Calculated properties

According to DFT (r2SCAN), the (110) surface of Heusler Rh2CuSn (Fm-3m) has a ΔE_ads of undissociated CH4 at the r²SCAN level of -0.12 eV.
According to DFT (r2SCAN), PrCo2Ge2 (103) (I4/mmm) has a ΔE_ads of undissociated CH4 at the r²SCAN level of -0.16 eV.
At the DFT (r2SCAN) level, NdNi2Sb2 (101) (P4/nmm) shows a ΔE_ads of undissociated CH4 at the r²SCAN level of -0.23 eV.
According to DFT (r2SCAN), Sm2CuAuPb2 (10-12) (P3m1) has a ΔE_ads of undissociated CH4 at the r²SCAN level of -0.26 eV.
According to DFT (r2SCAN), Ni3RhGa3Ge (10-11) (R3) has a ΔE_ads of undissociated CH4 at the r²SCAN level of -0.07 eV.
According to DFT (r2SCAN), ThRuGe2 (101) (Pnma) has a ΔE_ads of undissociated CH4 at the r²SCAN level of -0.26 eV.
At the DFT (r2SCAN) level, GdPdP (0001) (P6_3/mmc) shows a ΔE_ads of undissociated CH4 at the r²SCAN level of -0.23 eV.
According to DFT (r2SCAN), the (11-21) surface of ZrNiGa (P-62m) has a ΔE_ads of undissociated CH4 at the r²SCAN level of -0.24 eV.